Calculated properties

| Crystal | Symmetry | System | Functional | Result |
|---|---|---|---|---|
| TiTaW<sub>6</sub> | P4/mmm | Bi incorporated on the Ta sublattice, on 1 of 4 sublattice sites | DFT (r2SCAN) | density of states within about 0.4 eV of the Fermi level 0.580 states/eV per atom |
| Ti<sub>2</sub>CSb | P6<sub>3</sub>/mmc | (11-20) face, film 8.0 angstroms in thickness | DFT (r2SCAN) | work function 4.20 eV |